Calculated properties

formula	symmetry	case	theory	remark	result
MgMoSe4	P2/c	-	PET-MAD-S 1.6 (machine-learned potential)	-	frequency of the lowest Γ-point optical mode (negative values denote imaginary frequencies) 33.25 cm^-1
orthorhombic BaMg5Ni2	No. 71	-	DFT-r2SCAN	-	theoretical E_g 0.0 eV
tetragonal Y2CrPt3Si4	No. 115	-	DFT-PBEsol	-	magnetic moment per atom 0.2 Bohr magnetons per atom
tetragonal NpCuPO	No. 129	-	BLYP+U	-	theoretical E_g 0.0 eV
cubic BaSrLaRuO6	No. 216	-	DFT-r2SCAN	not the ground state	largest on-site spin moment 1.821 μB
orthorhombic tridymite (silica)	No. 20	uniaxially strained by +2% along [100], zero transverse strain	DFT-PBEsol	-	E_strain 0.865 meV atom⁻¹; uniaxial stress σ (positive in tension) 1.232 GPa
Ca2MnBr6	R-3	-	DFT-r2SCAN	doubtful: it includes the strain energy of another functional's geometry	formation energy -2.1 eV/atom
MnNi2Al5	I4/mmm	-	PBEsol+DMFT	-	largest long-lived d-shell local moment in the paramagnetic state 2.144 μB; max. instantaneous d moment 2.649 μB